At the HSE level, KNaO<sub>2</sub> (P6<sub>3</sub>/mmc, hexagonal) shows a theoretical band gap of 3.57 eV.
At the r²SCAN level, ThIr<sub>3</sub>Si<sub>2</sub> (Imma, orthorhombic) shows a theoretical band gap of 0.00 eV.